Calculated properties

bare W(110) versus amorphous Si3N4 with 4.3 NH2 and 4.3 NH per nm², initial uptake of TaCl5 with no inhibitor, precursor at 10 Pa | transition-state theory on rev-vdW-DF2//r2SCAN+rVV10 (no better than guessing on published processes) (remark: this method missed its lab check on sticking probabilities; first steps on ideal surfaces, not a film's selectivity; one patch of a glass that a learned potential made; the slab has a lower form; this approach missed its lab check on selectivity; uptake on W(110) may be too high) | log10 of the uptake rate ratio of W(110) to Si3N4 at 250 °C: 0.0 | log10 of the uptake rate ratio of W(110) to Si3N4 at 400 °C: 0.0 | log10 of the uptake rate ratio of W(110) to Si3N4 at 550 °C: 0.4